Computed values

compound, symmetry, case, experimental value, functional, result
LaMoO3, Pnma, -, -, r2SCAN+U, bulk modulus K 177 GPa
chalcopyrite ZnGeP2, -, -, static permittivity = 11.48 (chalcopyrite), r2SCAN, low-frequency dielectric constant 12.2
(113)-oriented LaSc3S6 surface, P21/m, -, -, r2SCAN+rVV10, γ_surf 0.87 J/m^2
Ni6O7, R-3, -, -, r2SCAN, bulk modulus K 176 GPa
ZnIn2SnP4, I-42m, -, -, "an independent-particle absorption spectrum (r2SCAN+rVV10, shifted to HSE06's gap)", theoretical maximum solar cell efficiency for a film 30 nm thick 9.3 %; theoretical absorption onset offset E_onset − E_g 0.06 eV; birefringence at 589 nm 0.016; n at 589 nm 3.53
Cu2Ga2Se3S, C2, -, -, r2SCAN, "lattice contribution to the thermal conductivity at 300 K, maximized over direction (Boltzmann equation, r2SCAN functional) 7.46 W/m-K"
(111)-oriented ZnTeO4 surface, P21/c, -, -, r2SCAN+rVV10, γ_surf 1.38 J/m^2
Be2SnSiP4, I-4, -, -, r2SCAN, E_form -0.35 eV atom⁻¹
Cd2Pd3O8, C2/m, -, -, r2SCAN+U, four-phonon scattering fraction for heat-carrying modes at 300 K from the Boltzmann transport equation with r2SCAN+U 5.5 %
SiTe, R3m, start: HSE06, -, G0W0 from HSE06, minimum direct G0W0 band gap (HSE06 starting point) 0.42 eV; G0W0 offset of the lowest direct gap above the band gap (HSE06 starting point) 0.25 eV
ordered Cs0.75K0.25S, Immm, -, -, r2SCAN+rVV10, bulk modulus K 19 GPa
CdInSbTe, R3m, -, -, r2SCAN, "κ_ph,a (300 K, r2SCAN BTE) 6.08 W/m-K; κ_L along b at 300 K (r2SCAN, phonon BTE) 6.08 W/m-K; c-axis lattice thermal conductivity at 300 K from the Boltzmann transport equation with r2SCAN 5.80 W/m-K; MFP below which phonons contribute 50% of κ_lat at 300 K (r²SCAN, BTE) 147.1 nm; lattice contribution to the thermal conductivity at 300 K (directional average, single isotope per element, r2SCAN + BTE) 6.05 W/m-K; four-phonon scattering rate of heat-carrying phonons normalized to their total rate at 300 K (Boltzmann equation, r2SCAN functional) 20.7 %"
Mg3Rh4Al, Im-3m, (310) surface, -, r2SCAN, γ_surf 2.04 J/m^2
NaCl-type HgSe, -, -, HgSe (F-43m): density = 8.25 g/cm³ (300 K), r2SCAN, mass density 9.82 g/cm3; E_hull (compound itself excluded from the hull) 137 meV/atom; electronic DOS g(E_F) 0.59 per eV per atom
NaGa2Sn2, I4/mmm, -, -, r2SCAN+rVV10, theoretical bandgap energy 0.00 eV
Ag3Al5, R3m, -, -, r2SCAN, magnetic moment 0.00 μB/atom
CaGaGe, P63/mmc, -, -, r2SCAN, "r2SCAN plasma frequency 2.27 eV; electrical resistivity of a square nanowire 8 nm wide at 300 K (r2SCAN) 93.4 micro-ohm cm; ρ_ph(77 K) from Ziman's formula with r2SCAN 21.21 micro-ohm cm; τ_Drude (300 K, r2SCAN) 8.8 fs; phonon-limited TCR at 300 K 0.349 % per K; resistivity anisotropy ρ_max/ρ_min (r2SCAN) 1.94"
SrW4O12, Im-3m, -, -, r2SCAN, bulk modulus K 247 GPa
CsYZnTe3, Cmcm, -, -, HSE06, theoretical E_g^dir 2.19 eV
Zn2TeSe, I-42d, -, -, r2SCAN, shear elastic modulus 28 GPa; elastic modulus 71 GPa
ZnIn2GeN4, I-42m, -, -, HSE06+D3, theoretical E_g^dir 1.69 eV; mass density 6.76 g/cm3; E_hull (compound itself excluded from the hull) 50 meV/atom
BaGaGe2As3, Pnma, -, -, HSE06, theoretical bandgap energy 0.95 eV
MgNi2F6, P42/mnm, "temperature: 300, grain: 20", -, Boltzmann equation in r2SCAN+U, "mean phonon Γ/ω at 300 K (r2SCAN+U BTE) 1.30 %; proportion of κ_lat due to intermode phonon tunnelling at 300 K (Boltzmann transport, r²SCAN+U) 3.59 %"
Nb2AuAl3, P4/mmm, -, -, r2SCAN, "transport spin polarization (negative if minority spins dominate) 0.00 %; minimum directional plasma frequency 4.09 eV; free-carrier plasma frequency along the direction where it is highest 4.90 eV; ρ_0λ 16.1 10⁻¹⁶ Ω m²; product of bulk resistivity and mean free path along the most favourable axis 15.0 10⁻¹⁶ Ω m²; resistivity × electron MFP, worst axis 16.6 10⁻¹⁶ Ω m²"